| Compound | Symmetry | Method | Site-resolved spin magnetic moment of Ru [μB] |
|---|---|---|---|
| modified-fluorite ruthenium dioxide | - | HSE | 1.07 |
| 9R-barium ruthenate | R-3m, no. 166 | GGA-PBEsol | 0.00 |